Simulation summary

[r2SCAN] Au at the Σ5 (310)/[001] symmetric tilt GB in body-centred cubic Mo, solute on the roomiest Mo site, 0.78 nm² of boundary per solute atom (remark: this method missed its lab check): segregation energy from a substitutional site in bulk Mo (negative if bound) = -0.91 eV